First-principles data

When Pd3AgCu2 (P-3m1) is calculated with vdW-DF-cx (remark: doubtful: it includes the strain energy of another functional's geometry), the formation energy per atom is 0.0 eV atom⁻¹.

We ran DFT-LDA on ordered Mg2Ta0.5Nb0.5N3 (Cm) and found that its ε_∞ (isotropic average) is 5.456 and its long-wavelength index of refraction (isotropic average) is 2.336.